First-principles data

| compound | space group | system | method | remark | result | observed |
|---|---|---|---|---|---|---|
| SrLa2Co3O9 | P-1 | - | r2SCAN meta-GGA | - | average volume per atom 11 Å³ per atom | - |
| ZrGeTe4 | Cmc21 | - | vdW-DF3-opt2 | - | ΔH_f -0.5 eV atom⁻¹ | - |
| rock-salt lead(II) sulfide | - | neutral V_Pb defect | r²SCAN+rVV10 | - | ΔM_tot per vacancy 0.00 Bohr magnetons | - |
| Sc6Pt5 | Immm | (013) surface | r²SCAN+rVV10 | - | WF 3.3 eV | - |
| tetragonal Y7ScV8O32 | I-4 | (103) slab | r2SCAN meta-GGA | - | specific surface energy 1.1 J m⁻² | - |
| tetragonal Y3Fe4GaO12 | I-42d | (101) slab | r²SCAN+U | may be polar | specific surface energy 1.5 J m⁻² | - |
| tetragonal YAgIn2 | I4/mmm | - | r²SCAN+rVV10 | - | bulk modulus 72 GPa | - |
| Ni7SnP2 | I4/mmm | (001) surface | r2SCAN meta-GGA | - | r2SCAN-calculated carbon adsorption energy ΔE_C 1.52 eV; r2SCAN-calculated oxygen adsorption energy ΔE_O 0.01 eV; E_ads(C) − E_ads(O) (r2SCAN) 1.50 eV | - |
| monoclinic AgCrP2Se6 | C2/c | - | r²SCAN+rVV10 | - | sliding barrier ΔE_slide 1.63 meV/Å²; interlayer slip barrier (harder-to-shear interface if there are two) 1.63 meV/Å² | - |
| orthorhombic CeTi4N6 | Cmcm | - | r2SCAN meta-GGA | - | bulk modulus 243 GPa | - |
| orthorhombic SrCaGe | Pnma | - | the study of doping limits (r²SCAN, against HSE06's band edges) | - | n-type Fermi-level limit below E_C -0.63 eV; p-type doping limit above the VBM -0.44 eV | - |
| tetragonal Li2CaGeSe4 | I-42m | (100) slab | r²SCAN+rVV10 | - | specific surface energy 0.5 J m⁻² | - |
| tetragonal Ba11Sr4PdO16 | I4/mmm | - | r²SCAN0 | - | computed band gap 3.6 eV | - |
| orthorhombic Li3Ca2 | Fdd2 | - | r2SCAN meta-GGA | - | ΔH_f 0.0 eV atom⁻¹ | - |
| monoclinic sodium trititanate | P2_1/m | - | HSE06 hybrid DFT | - | computed band gap 4.8 eV | optical gap = 3.7 eV (pristine, undoped, UV-vis diffuse reflectance) |
| monoclinic Ag2HgSiTe3S | Cm | (001) slab | r²SCAN+rVV10 | - | specific surface energy 0.3 J m⁻² | - |